Calculated properties

Formula, Space group, Functional, Result
orthorhombic TcK3O4, Pmn21, r²SCAN + SOC, valence spin splitting 0.00 meV; conduction spin splitting 0.00 meV
monoclinic BaGe2F6, C2/c, r²SCAN + SOC, valence spin splitting 0.00 meV; valence spin splitting coefficient α 0.00 eV Å; conduction spin splitting 0.00 meV; conduction spin splitting coefficient α 0.00 eV Å
monoclinic C8H10N8O4Zn2, C2/c, r²SCAN + SOC, valence spin splitting 0.00 meV; valence spin splitting coefficient α 0.00 eV Å; conduction spin splitting 0.00 meV; conduction spin splitting coefficient α 0.00 eV Å
orthorhombic SnOF2, Pca21, r²SCAN + SOC, valence spin splitting 0.00 meV; conduction spin splitting 0.00 meV